compound & case & theory & remark & result \\
\hline
F atom transfer from adsorbed SiFI2 to the Si-terminated Mo3Si(110) surface, leaving SiI2* & - & RPBE//rev-vdW-DF2 & - & Ea from the adsorbed reactant 0.94 eV \\
splitting of COOH* into co-products CO* and OH* on the (0001) face of cobalt & - & r²SCAN+rVV10//rev-vdW-DF2 & the same calculation in rev-vdW-DF2 missed its lab check; the saddle is mainly another motion than the bond's breaking & Ea from the adsorbed reactant 0.45 eV \\
the reaction HCO* → CH* + O* on Al/Ir-terminated IrAl(110) & - & optB88-vdW//rev-vdW-DF2 & the same calculation in rev-vdW-DF2 missed its lab check & Ea from the adsorbed reactant 1.12 eV \\
hydrogen loss from adsorbed CH3O (CH3O* → HCHO* + H*) on the Mo/Si-terminated (110) slab of tetragonal MoSi2 & - & r²SCAN+rVV10//rev-vdW-DF2 & the same calculation in rev-vdW-DF2 missed its lab check & Ea from the adsorbed reactant 1.04 eV \\
*CH3CH(CH3)CH3 → *CH3CH(CH2)CH3 + *H on theta-CuAl2(001) (Al-terminated) & - & r²SCAN+rVV10//rev-vdW-DF2 & the same calculation in rev-vdW-DF2 missed its lab check & Ea from the adsorbed reactant 1.42 eV; apparent activation barrier, referenced to the gas-phase reactant 1.09 eV \\
CHCHCH dissociation into C2H2 and CH on the Si-terminated (011) surface of PtSi (lattice axes b < a < c) & - & RPBE//rev-vdW-DF2 & the surface itself rearranges & Ea from the adsorbed reactant 2.57 eV \\
CH3OH(ads) → CH3O(ads) + H(ads) on the Ir(211) surface & - & r²SCAN+rVV10//rev-vdW-DF2 & the same calculation in rev-vdW-DF2 missed its lab check & Ea from the adsorbed reactant 0.63 eV; apparent activation barrier, referenced to the gas-phase reactant -0.48 eV \\
splitting of adsorbed MoCl into molybdenum and chlorine adatoms on the (321) face of molybdenum already covered with 16.2 silicon atoms per square nanometer & slab area 1.11 × 10⁻¹⁴ cm² per cell & optB88-vdW//rev-vdW-DF2 & the same calculation in rev-vdW-DF2 missed its lab check on clean surfaces' barriers; the surface itself rearranges & Ea from the adsorbed reactant 0.56 eV; ΔEa,app (covered − clean), with gas-phase reference states 0.90 eV \\
splitting of CH3CH* into co-products CH3* and CH* on the (0001) face of ruthenium & - & optB88-vdW//rev-vdW-DF2 & the same calculation in rev-vdW-DF2 missed its lab check & Ea from the adsorbed reactant 0.92 eV \\
dissociation of adsorbed CH3CH(CH3)NCCH into adsorbed CH3C(CH3)NCCH and H on the Co/Si-terminated CoSi(100) surface & - & optB88-vdW//rev-vdW-DF2 & the same calculation in rev-vdW-DF2 missed its lab check & Ea from the adsorbed reactant 1.09 eV \\
the reaction AlH(CH3)2F* → Al(CH3)2F* + H* on Al-terminated RuAl(100) & - & RPBE//rev-vdW-DF2 & only an estimate, as no saddle converged & Ea from the adsorbed reactant 0.62 eV \\
conversion of adsorbed C2H6 to 2 CH3 adsorbates on the (210) surface of HfSi (Si-terminated, axis order b < c < a) & - & r²SCAN+rVV10//rev-vdW-DF2 & the same calculation in rev-vdW-DF2 missed its lab check & Ea from the adsorbed reactant 2.69 eV; apparent activation barrier, referenced to the gas-phase reactant 2.21 eV \\
*NH2 → *NH + *H on t-WSi2(112) (tetragonal phase, Si-terminated) & - & rev-vdW-DF2 & this method missed its lab check; the surface itself rearranges & Ea from the adsorbed reactant 1.69 eV \\
reaction Nb(CH3NCH2)(N(CH3)2)4* → Nb(N(CH3)2)4* + CH3NCH2* on Si-terminated NbSi2(10-12) & - & optB88-vdW//rev-vdW-DF2 & the same calculation in rev-vdW-DF2 missed its lab check; the barrier may be far too high, as the path may not begin at the reactant's lowest pose & Ea from the adsorbed reactant 0.76 eV \\
splitting of Co(CO)2(NO)* into Co(CO)2* + NO* on the mixed aluminum/cobalt-terminated CoAl(110) surface & - & r²SCAN+rVV10//rev-vdW-DF2 & the same calculation in rev-vdW-DF2 missed its lab check; the energy of spin polarization is rev-vdW-DF2's; the slab's lower magnetic state isn't used & Ea from the adsorbed reactant 0.82 eV \\
splitting of CHCHCHC* into co-products CHCHC* and CH* on the (111) face of rhodium & - & r²SCAN+rVV10//rev-vdW-DF2 & the same calculation in rev-vdW-DF2 missed its lab check; the slab's lower magnetic state isn't used & Ea from the adsorbed reactant 0.96 eV \\
scission of SiH2I2* into SiHI2* and H* on the (100) face of the δ phase of Ni2Si terminated by Ni (axes b < a < c) & - & optB88-vdW//rev-vdW-DF2 & the same calculation in rev-vdW-DF2 missed its lab check; an adsorbate has partly split; it probably has a faster way to split & Ea from the adsorbed reactant 0.24 eV \\
dissociation of adsorbed Ti(NH)Cl3 into adsorbed Ti(NH)Cl2 and Cl on the N/Ti-terminated TiN(100) surface & - & r²SCAN+rVV10//rev-vdW-DF2 & the same calculation in rev-vdW-DF2 missed its lab check & Ea from the adsorbed reactant 0.92 eV \\
cleavage of hydrogen from surface-bound CH2CHC, with CHCHC and H both staying adsorbed, on C54-TiSi2(111) terminated by silicon & - & optB88-vdW//rev-vdW-DF2 & the same calculation in rev-vdW-DF2 missed its lab check & Ea from the adsorbed reactant 0.93 eV \\
dissociation of adsorbed CH2 into adsorbed CH and H on the Al/Ni-terminated NiAl(110) surface & - & optB88-vdW//rev-vdW-DF2 & the same calculation in rev-vdW-DF2 missed its lab check & Ea from the adsorbed reactant 0.34 eV \\
elementary step Al(acac)(CH3CH(CH2)CH3)2* → Al(acac)(CH3CH(CH2)CH3)* + CH3CH(CH2)CH3* over Al3Sc(111) with mixed Al/Sc termination & acac: acetylacetonate & optB88-vdW//rev-vdW-DF2 & the same calculation in rev-vdW-DF2 missed its lab check & Ea from the adsorbed reactant 1.16 eV; apparent activation barrier, referenced to the gas-phase reactant -0.57 eV \\
surface reaction Al(CH3CH(CH2)CH3)(CH3O)(ads) → Al(CH3CH(CH2)CH3)(ads) + CH3O(ads) on the Al termination of Al3Ta(110) & - & optB88-vdW//rev-vdW-DF2 & the same calculation in rev-vdW-DF2 missed its lab check & Ea from the adsorbed reactant 0.81 eV \\
the reaction CH3C(CH3)NC(CH3)NC(CH2)CH2* → CH3C(CH2)NC(CH3)NC(CH2)CH2* + H* on Cu(111) & - & optB88-vdW//rev-vdW-DF2 & the same calculation in rev-vdW-DF2 missed its lab check & Ea from the adsorbed reactant 0.75 eV \\
dissociation of adsorbed SiI2OH into adsorbed SiIOH and adsorbed I on the Ru/Si-terminated (110) surface of CsCl-type RuSi & - & optB88-vdW//rev-vdW-DF2 & the same calculation in rev-vdW-DF2 missed its lab check & Ea from the adsorbed reactant 0.18 eV \\